rev-vdW-DF2 predicts that CH₃CH₂O* on Ru(0001) with C5H5 preadsorbed at 1.9 nm⁻² (1.59 nm² of surface per periodic cell) has a shortest O–Ru bond length between adsorbate and surface of 2.17 angstrom, a largest C-H bond length inside the adsorbate of 1.11 angstrom, a C–C bond length in the adsorbate of 1.52 angstrom and a d(C–O) in the adsorbate of 1.43 angstrom.